First-principles data

Q: What does HISS give for In₂GeTe (I4̄2d)?
A: The calculated bandgap energy is 0.79 eV.